Simulation summary

| crystal | space group | theory | magnetic moment per atom [μB/atom] |
|---|---|---|---|
| K3CeY2S6 | C2/m | r²SCAN+rVV10 | 0.08 |
| Ag2FeGaO4 | P-3m1 | r²SCAN+U | 0.00 |
| Rb3Mn2SnCl9 | P-3m1 | r²SCAN+U+rVV10 | 0.00 |
| LiTlReBr6 | P-31c | r²SCAN+rVV10 | 0.00 |
| Ce5Al | P6/mmm | r²SCAN | 0.00 |
| ScMnAl | Amm2 | r²SCAN | 0.48 |
| ZrCoZn4 | Pmma | r²SCAN | 0.00 |
| EuGeRuO6 | P312 | r²SCAN | 0.00 |